Computed values

Within r²SCAN+rVV10, a sheet of SbBiSeTe2 (two layers, parallel, Te over Se) is found to have a bilayer binding energy of 0.295 J m-2.

Within PET-MAD-S 1.6+D3(BJ) (machine-learned potential), a two-dimensional crystal of tungsten disulfide (2L, θ = 180°, S-over-hollow registry) is found to have a bilayer binding energy of 0.489 J m-2.

Within LDA, a two-dimensional crystal of WSeTe (bilayer, 180° twist, Se on top of Te) is found to have a bilayer binding energy of 0.093 J m-2.

Within rev-vdW-DF2, a sheet of MoTe2 (two layers, turned 180°, Te over Mo) (remark: doubtful) is found to have a bilayer binding energy of 0.343 J m-2.

A two-dimensional crystal of Sb2Se2Te (two monolayers in the same orientation, selenium above selenium) was studied in LDA, where its bilayer binding energy equals 0.115 J m-2.

Within vdW-DF2, a two-dimensional crystal of titanium disulfide (parallel bilayer, S-on-Ti stacking) is found to have a bilayer binding energy of 0.318 J m-2.

Within LDA+SOC, a two-dimensional crystal of boron antimonide (2L, θ = 180°, Sb-over-hollow registry) is found to have a bilayer binding energy of 1.312 J m-2.

Within MACE-MPA-0+D3(BJ) (machine-learned potential), a two-dimensional crystal of indium monoselenide (2L, θ = 180°, Se-over-hollow registry) is found to have a bilayer binding energy of 0.282 J m-2.

A two-dimensional crystal of BiSbSTe2 (parallel bilayer, Te-on-S stacking) was studied in r²SCAN+D3(BJ), where its bilayer binding energy equals 0.183 J m-2.

Within MACE-MPA-0+D3(BJ) (machine-learned potential), a two-dimensional crystal of Bi2SeTe2 (parallel bilayer, Te-on-Bi stacking) is found to have a bilayer binding energy of 0.413 J m-2.

Within PET-MAD-S 1.6+D3(BJ) (machine-learned potential), a two-dimensional crystal of hafnium disulfide (180°-twisted bilayer, S-on-S stacking) is found to have a bilayer binding energy of 0.225 J m-2.

Within PET-OMAD-S+D3(BJ) (machine-learned potential), a sheet of GaSe (two layers, turned 180°, Se over Se) is found to have a bilayer binding energy of 0.330 J m-2.

A sheet of SnZnTe2 (two layers, parallel, Te over a hollow) was studied in PET-OMat-S+D3(BJ) (machine-learned potential), where its bilayer binding energy equals 0.372 J m-2.

A two-dimensional crystal of GaInTe2 (bilayer, 180° twist, Te on top of In) was studied in rev-vdW-DF2, where its bilayer binding energy equals 0.240 J m-2.

Within LDA, a sheet of ScGaS3 (two layers, parallel, S over a deeper S) is found to have a bilayer binding energy of 0.212 J m-2.

Within PET-OMAD-S+D3(BJ) (machine-learned potential), a two-dimensional crystal of BiSbTe3 (parallel bilayer, Te-on-Sb stacking) is found to have a bilayer binding energy of 0.647 J m-2.